Task: estimate the revTPSS result for BiO₈SbTl₂ in Immm, No. 71 (remark: doubtful: it includes the strain energy of another functional's geometry).
Answer: E_f -0.91 eV atom⁻¹

Q: What does LDA give for BiTeSe3 in P21/m (remark: doubtful: it includes the strain energy of another functional's geometry)?
A: The E_f is -0.05 eV atom⁻¹.

Q: What does rev-vdW-DF2 give for AlN₄Sc₃ in P2₁/m, No. 11 (remark: doubtful: it includes the strain energy of another functional's geometry)?
A: The E_f is -1.90 eV atom⁻¹.

Task: estimate the SevenNet-l3i5 (machine-learned potential) result for FeY₈ in P-62m, No. 189.
Answer: E_f 0.04 eV atom⁻¹